DFT results

We ran HSE06 hybrid DFT on the (10-10) surface of SnCu₂Sr (P6₃/mmc) (7.6 Å film) (remark: doubtful: it includes the strain energy of another functional's geometry) and found that its surface energy is 1.00 J/m2.

When the (11-20) surface of ordered Cd₀.₅Zn₀.₅S₀.₇₅Te₀.₂₅ (R3m) (4.0 Å film) is calculated with GAM (remark: doubtful: it includes the strain energy of another functional's geometry), the surface energy is 0.09 J/m2.

When the (100) surface of Fe₄HfGe₂ (P4₂/mnm) (3.5 Å film) is calculated with DFT (PBEsol), the work function is 4.40 eV.

When the (100) surface of Fe2Ni5 (C2/m) (15.0 Å film) is calculated with EAM (force field), the surface energy is 1.99 J/m2.

We ran PET-OMAD-S (machine-learned potential) on Sr2CuSi (R3m) and found that its shear modulus (Hill average) is 36.09 GPa, its Young's modulus (Hill average) is 80.66 GPa, its elastic constant C11 is 72.70 GPa, its elastic constant C12 is 12.28 GPa, its elastic constant C13 is 6.80 GPa and its elastic constant C33 is 126.9 GPa.

When the (10-10) surface of Sc₃AsS₂ (P-3m1) (12.9 Å film) is calculated with r2SCAN+SOC, the work function is 3.61 eV.

We ran DFT (PBEsol) on Np₂Na₆O₇N (Cm) (middle pair) (remark: doubtful: the reference from which the result counts may be unsound) and found that its interaction energy of the pair (negative for attraction) is 0.136 eV.

We ran HSE06 hybrid DFT on WNi3 (Pm-3n) and found that its bulk modulus is 271 GPa.

We ran BEEF-vdW on a substitutional Ga impurity at the Ti site (GaTi) in C15 Co₂Ti (Fd-3m) (1 in 8) and found that its substitution energy is 0.51 eV.

When the (100) surface of Ir₂Mg₂Sr (I4/mmm) (8.7 Å film) is calculated with r2SCAN meta-GGA, the surface energy is 1.26 J/m2.

We ran optB88-vdW on a substitutional Mg impurity at the Ag site (MgAg) in CdAg₂SiS₂Se₂ (C2) (1 in 8) and found that its calculated widest gap near the Fermi level is 0.558 eV and its calculated gap between filled and empty levels is 0.000 eV.

We ran DD-RSH-CAM on a substitutional As impurity at the S site (AsS) in ordered MgS₀.₂Se₀.₈ (Immm) (1 in 7) and found that its calculated gap between filled and empty levels is 1.444 eV, its net spin moment of the cell is 1 μB and its largest spin moment on one atom is 0.436 μB.